First-principles data

When LaAgOTe (space group P4/nmm) is calculated with r²SCAN, the wavenumber of the most intense infrared band is 267 cm^-1, the maximum IR mode intensity is 1555 km/mol, the sum of IR intensities is 2895 km/mol and the maximum polar LO phonon wavenumber is 498 cm^-1.